Computed values

crystal  space group  system  functional  remark  smallest-magnitude principal value of the ¹¹⁵In hyperfine tensor [MHz]  indium-115 hyperfine tensor eigenvalue with the second-largest absolute value [MHz]  largest-magnitude principal value of the ¹¹⁵In hyperfine tensor [MHz]
bixbyite In2O3  #206  vanadium atom occupying an In lattice site, charge 0, spin 1, on the In site with 6 O at a mean 2.19 Å, about C2 symmetry, nucleus: In with 6 O at 2.12 to 2.25 Å, 3.35 Å from the atom with the most spin, mean of 2 alike  HSE06  the isotropic part lacks core polarization  42.0  42.1  44.5